DFT results

With GFN1-xTB (tight binding), we obtain for delta′-Ti₂N [I4₁/amd] (under biaxial strain of -1% in the (100) plane) a frequency of the lowest Γ-point optical mode (negative values denote imaginary frequencies) of 197.0 1/cm.
Calculations on CaO [P63/mmc] with PET-OMat-S (machine-learned potential) yield a frequency of the lowest Γ-point optical mode (negative values denote imaginary frequencies) of 172.5 1/cm.
With DFT-PBEsol, we obtain for PdNiSb [F4̄3m] a frequency of the lowest Γ-point optical mode (negative values denote imaginary frequencies) of 140.6 1/cm, an EPC constant λ of 0.411 and an electronic MFP λe (T = 300 K) of 7.650 nm.
Calculations on CuIn₃Sb₂S₂ [P4̄m2] with DFT (LDA) yield a frequency of the lowest Γ-point optical mode (negative values denote imaginary frequencies) of 27.14 1/cm.
Calculations on Mg₄LaCd [P4/mmm] with DFT-PBEsol yield a frequency of the lowest Γ-point optical mode (negative values denote imaginary frequencies) of 64.50 1/cm.
Calculations on Cs₂AuH₅ [I4mm] with PET-OMat-S (machine-learned potential) yield a frequency of the lowest Γ-point optical mode (negative values denote imaginary frequencies) of 46.62 1/cm.
Calculations on LuNi₄In [F4̄3m] with SevenNet-0 (machine-learned potential) yield a frequency of the lowest Γ-point optical mode (negative values denote imaginary frequencies) of 99.02 1/cm.
Calculations on Ga2Al3Bi5 [I-4m2] with PET-OMat-S+D3(BJ) (machine-learned potential) yield a frequency of the lowest Γ-point optical mode (negative values denote imaginary frequencies) of 28.40 1/cm.